DFT results

Na2MnSnSe4 (I-4) was studied in r²SCAN, where its net moment equals 0.00 μB per atom.
NaCdF3 (#161) was studied in r²SCAN, where its net moment equals 0.00 μB per atom.
Within r²SCAN+rVV10, La3U2Sb4 (#193) (remark: the magnetic order is undecided) is found to have a net moment of 1.04 μB per atom.
PrSbTe (#129) was studied in r²SCAN+rVV10 (remark: 4f moments left out), where its net moment equals 0.00 μB per atom.
SrUTi2O6 (#5) was studied in r²SCAN, where its net moment equals 0.22 μB per atom.
Ba2LaRuO6 (#12) was studied in r²SCAN, where its net moment equals 0.00 μB per atom.
Within PBE, Ta3W2Al3B (P63/mcm) is found to have a net moment of 0.00 μB per atom.
Within r²SCAN, Co2HfSi (#225) is found to have a net moment of 0.50 μB per atom.
Cd4GeS6 (Cc) was studied in r²SCANh, where its net moment equals 0.00 μB per atom.
Within r²SCAN, RbLi2AlF6 (#167) is found to have a net moment of 0.00 μB per atom.
CuBS2 (#21) was studied in PBEsol, where its net moment equals 0.00 μB per atom.
Within r²SCAN, La2Fe2Ga2C (#12) is found to have a net moment of 0.00 μB per atom.
MnTiWO6 (P42nm) was studied in r²SCAN+U, where its net moment equals 0.00 μB per atom.
Within r²SCAN, MnPdHg8 (#221) is found to have a net moment of 0.00 μB per atom.
Within PBE, K3LuCl6 (#163) is found to have a net moment of 0.00 μB per atom.
Within r²SCAN, ordered K0.75Na0.25H (#221) is found to have a net moment of 0.00 μB per atom.